Calculated properties

formula & symmetry & system & method & remark & result \\
\hline
potassium aluminum ruthenium oxide KAlRu2O6 & Imm2 & (001) biaxial strain, ε = -1% & DFT-LDA & doubtful: the average over energy may be far from the value at the Fermi level itself, and can even change the other way & density of states within about 0.2 eV of the Fermi level 0.645 states/eV per atom \\
FeCoNi & I4mm & - & SCAN & - & density of states within about 0.2 eV of the Fermi level 0.813 states/eV per atom; mean Fermi velocity 3.438 10⁵ m/s; spin polarisation near the Fermi level -65.01 %; largest spin moment on one atom 2.781 μB \\
Zr2TaNbN4 & Pmm2 & +2% biaxial strain in the (001) plane, other dimensions held & DFT-LDA & - & density of states within about 0.2 eV of the Fermi level 0.342 states/eV per atom \\
1T-PtSe2 & P-3m1 & (0001) biaxial strain, ε = +3% & PBE+D3(BJ) & - & density of states within about 0.2 eV of the Fermi level 0.251 states/eV per atom; energy relative to the unstrained cell 20.73 meV/atom; mean in-plane stress, positive in tension 5.520 GPa \\
lanthanum manganese aluminum oxide La2MnAlO6 & P4/mmm & pressurized to 4 GPa & DFT (PBE) & doubtful: the average over energy may be far from the value at the Fermi level itself, and can even change the other way & density of states within about 0.2 eV of the Fermi level 0.179 states/eV per atom; spin polarisation near the Fermi level -35.69 % \\
Ge4Si2Ta3 & C2 & sheared by +0.75% between the [010] and [001] axes & LAK & - & density of states within about 0.2 eV of the Fermi level 0.347 states/eV per atom \\
CMn2O & P-6m2 & - & WC & doubtful & density of states within about 0.2 eV of the Fermi level 0.261 states/eV per atom; spin polarisation near the Fermi level -51.51 % \\
Cr3Si & Pm-3n & at 16 GPa & DFT (PBE) & - & density of states within about 0.2 eV of the Fermi level 0.659 states/eV per atom \\
GaNaSSe & - & isolated sheet & r2SCAN meta-GGA & - & density of states within about 0.2 eV of the Fermi level 1.355 states/eV per atom \\
CN4Ti3V2 & R-3m & - & DFT (PBE) & - & density of states within about 0.2 eV of the Fermi level 0.481 states/eV per atom \\
lead germanide PbGe & F-43m & - & DFT (PBEsol) & - & density of states within about 0.2 eV of the Fermi level 0.172 states/eV per atom; mean Fermi velocity 8.292 10⁵ m/s \\
Co-Al-Cu compound Co2AlCu & P-6m2 & using the Co2NiCu cell parameters & DFT (PBE) & - & density of states within about 0.2 eV of the Fermi level 1.155 states/eV per atom; mean Fermi velocity 2.182 10⁵ m/s; spin polarisation near the Fermi level -51.65 %; largest spin moment on one atom 1.182 μB; Drude plasma energy (mean over directions) 4.902 eV; Drude plasma energy (in the basal plane) 4.891 eV \\
Mn-Rh-Ni-Sn compound MnRhNiSn & F-43m & - & DFT (PBEsol) & - & density of states within about 0.2 eV of the Fermi level 0.736 states/eV per atom; mean Fermi velocity 4.099 10⁵ m/s; spin polarisation near the Fermi level -31.70 %; largest spin moment on one atom 3.582 μB \\
L21 Fe2MnSi & - & - & DFT (PBE) & - & density of states within about 0.2 eV of the Fermi level 0.995 states/eV per atom; mean Fermi velocity 1.296 10⁵ m/s; spin polarisation near the Fermi level 98.43 %; largest spin moment on one atom 2.355 μB \\
TaPbS3Te & P3m1 & at 0.5 GPa & DFT (PBEsol) & - & density of states within about 0.2 eV of the Fermi level 0.563 states/eV per atom \\
NiP2S4 & C2/m & - & DFT (PBE) & - & density of states within about 0.2 eV of the Fermi level 0.230 states/eV per atom \\
Pd2Ni2AuIn5 & Pm & -1% biaxial strain in the (001) plane & DFT (PBE) & doubtful & density of states within about 0.2 eV of the Fermi level 0.407 states/eV per atom \\
tantalum molybdenum carbide TaMo3C4 & Pm-3m & - & DFT (PBEsol) & doubtful & density of states within about 0.2 eV of the Fermi level 0.557 states/eV per atom; elastic constant C11 739.3 GPa \\
PSbScV & P63mc & pressurized to 15 GPa & PW91 & doubtful & density of states within about 0.2 eV of the Fermi level 0.259 states/eV per atom \\
BInP2 & P3m1 & using the GaBP2 cell parameters & r2SCAN+D3(BJ) & - & density of states within about 0.2 eV of the Fermi level 0.135 states/eV per atom \\
Heusler TiCo2Sn & Fm-3m & at 4.5 GPa & DFT (PBEsol) & doubtful & density of states within about 0.2 eV of the Fermi level 0.379 states/eV per atom \\
La2Y2Si3 & P-6m2 & at 1.5 GPa & DFT (PBE) & - & density of states within about 0.2 eV of the Fermi level 1.026 states/eV per atom \\
Zr-Pt-Ga compound Zr6PtGa2 & P-62m & - & DFT (PBE) & - & density of states within about 0.2 eV of the Fermi level 1.071 states/eV per atom \\
FeB-type BMn & Pnma & pressurized to 3 GPa & DFT-LDA & - & density of states within about 0.2 eV of the Fermi level 0.481 states/eV per atom; spin polarisation near the Fermi level 32.05 %; largest spin moment on one atom 1.956 μB \\
Co-Ni-Cu compound CoNi4Cu5 & P-6m2 & (0001) biaxial strain, ε = -2.25% & DFT (PBEsol) & doubtful & density of states within about 0.2 eV of the Fermi level 1.077 states/eV per atom; energy relative to the unstrained cell 18.00 meV/atom; mean in-plane stress, positive in tension -11.45 GPa \\
ordered Hf0.5Zr0.5MoC2 & C2/m & (001) biaxial strain, ε = -2.4% & DFT-LDA & - & density of states within about 0.2 eV of the Fermi level 0.296 states/eV per atom \\
bismuth iodide BiI & P63/mmc & - & optB88-vdW & - & density of states within about 0.2 eV of the Fermi level 1.143 states/eV per atom; mean Fermi velocity 4.501 10⁵ m/s \\
Ca2CrO4 & I4/mmm & -1.5% biaxial strain in the (001) plane & DFT (PBE) & - & density of states within about 0.2 eV of the Fermi level 0.311 states/eV per atom; spin polarisation near the Fermi level 87.47 %; largest spin moment on one atom 1.715 μB; energy relative to the unstrained cell 5.202 meV/atom; mean in-plane stress, positive in tension -4.777 GPa \\
Ba2RuSnO6 & P4/mmm & +2% uniaxial strain along [100], other dimensions held & DFT (PBE) & - & density of states within about 0.2 eV of the Fermi level 0.321 states/eV per atom; spin polarisation near the Fermi level -59.37 %; largest spin moment on one atom 1.516 μB; energy relative to the unstrained cell 4.022 meV/atom; uniaxial stress, positive in tension 4.734 GPa \\
Mo-Ru compound MoRu & R-3m & - & r2SCAN meta-GGA & - & density of states within about 0.2 eV of the Fermi level 0.978 states/eV per atom; mean Fermi velocity 5.751 10⁵ m/s \\
ordered W0.5Mo0.5PCl & P-6m2 & pressurized to 1.5 GPa & r2SCAN meta-GGA & - & density of states within about 0.2 eV of the Fermi level 0.641 states/eV per atom \\
Fe-Ni compound Fe7Ni & P4/mmm & sheared by +4.5% between the [110] and [001] axes & DFT (PBE) & - & density of states within about 0.2 eV of the Fermi level 1.056 states/eV per atom; spin polarisation near the Fermi level -19.00 %; largest spin moment on one atom 2.681 μB; energy relative to the unstrained cell 5.928 meV/atom; shear stress 3.857 GPa \\